Calculated properties

| compound | system | functional | remark | enthalpy at 298 K relative to the separated reactants [kJ/mol] |
|---|---|---|---|---|
| reactant adduct in the vapor-phase protolysis step WO₂Cl₂ + CH₃SH → WO₂(CH₃S)Cl + HCl | S = 0 | PBE0-D3(BJ)//ωB97X-D3(BJ) | not checked against measurements | -47.3 |
| reactant complex of the gas-phase protolysis Co(tmeda)Cl2 + HN(CH3)2 → Co(N(CH3)2)(tmeda)Cl + HCl | quartet; tmeda: tetramethylethylenediamine | PBE0-D3(BJ)//ωB97X-D3(BJ) | not checked against measurements | -58.5 |